Calculated properties

CuAl2Si2As5 (space group P1), (101) surface / r2SCAN (remark: may be polar) / surface energy γ 0.90 J/m^2
Fe2Al2SiTe2 (space group P21/m) / r2SCAN / B0 36 GPa
WMoTe4 (space group #187) / HSE06+D3 / calculated minimum vertical gap between the valence and conduction bands 1.49 eV / calculated electronic band gap Eg with SOC included 0.85 eV / ρ 9.23 g/cm³ / energy above the lowest-energy combination of other phases 33 meV/atom
Na3CaB6C6 (space group P312) / r2SCAN / B0 134 GPa
CsScIBr3 (space group #14) / HSE06 / total magnetic moment per atom 0.00 μ_B/atom
tetragonal rutile SnO2 / phonons at Γ and the response to a field (r2SCAN) / static permittivity entered in the AMSET transport calculation 11.2 / effective polar-optical-phonon (POP) energy 70 meV
Sb2OTe2 (space group #166) / r2SCAN+D4 / calculated minimum vertical gap between the valence and conduction bands 0.68 eV
BaCu2O4 (space group #88), temperature: 900, bands: hse06, carriers: electrons, doping: 19 / strained cells' levels (r2SCAN, without spin-orbit coupling) / CBM deformation potential E_def 1.7 eV